{"compound": "Ag9In5", "space_group": "P3m1, no. 156", "method": "MS2", "remark": "doubtful: it includes the strain energy of another functional's geometry", "formation energy from the elements [eV/atom]": 0.1}
{"compound": "Sr2TeBr2", "space_group": "R-3m", "method": "rVV10", "formation energy from the elements [eV/atom]": -2.1}
{"compound": "WCo5", "space_group": "P-62m", "method": "DFT-PBEsol", "formation energy from the elements [eV/atom]": 0.0}
{"compound": "Ni8In3AuZn4", "space_group": "Immm, no. 71", "method": "PET-OMat-S (machine-learned potential)", "formation energy from the elements [eV/atom]": -0.1}
{"compound": "inverse Heusler Fe2CoGe", "method": "DFT-r2SCAN", "formation energy from the elements [eV/atom]": -0.1}
{"compound": "Cd2HgSeTe2", "space_group": "Cm, no. 8", "method": "DFT-HSE06", "formation energy from the elements [eV/atom]": -0.5}
{"compound": "AlGa3Sn4Te4", "space_group": "Pm, no. 6", "method": "HSE06+D3(BJ)", "formation energy from the elements [eV/atom]": -0.2}
{"compound": "CaZn2GaAl", "space_group": "I-4m2, no. 119", "method": "PET-OMat-S (machine-learned potential)", "formation energy from the elements [eV/atom]": -0.3}
{"compound": "LuHCl", "space_group": "R-3m, no. 166", "method": "rVV10", "formation energy from the elements [eV/atom]": -1.5}
{"compound": "NaTeAsO5", "space_group": "P-1, no. 2", "method": "DFT-r2SCAN", "formation energy from the elements [eV/atom]": -1.5}
{"compound": "Mn3Pt12Ga", "space_group": "P4/mmm, no. 123", "method": "BLYP", "remark": "doubtful: it includes the strain energy of another functional's geometry", "formation energy from the elements [eV/atom]": -0.3}
{"compound": "In5Ga3", "space_group": "Fmmm, no. 69", "method": "DFT-HSE06", "formation energy from the elements [eV/atom]": 0.1}
{"compound": "La3Bi2Te", "space_group": "Immm", "method": "DFT-r2SCAN", "formation energy from the elements [eV/atom]": -1.5}
{"compound": "Heusler TaNi2Ga", "method": "SCAN+rVV10", "remark": "doubtful: it includes the strain energy of another functional's geometry", "formation energy from the elements [eV/atom]": -0.4}
{"compound": "Pb2TeO5", "space_group": "C2/m, no. 12", "method": "MACE-MPA-0 (machine-learned potential)", "formation energy from the elements [eV/atom]": -1.2}
{"compound": "BaIn", "space_group": "Cmcm, no. 63", "method": "DFT (LDA)", "remark": "doubtful: it includes the strain energy of another functional's geometry", "formation energy from the elements [eV/atom]": -0.5}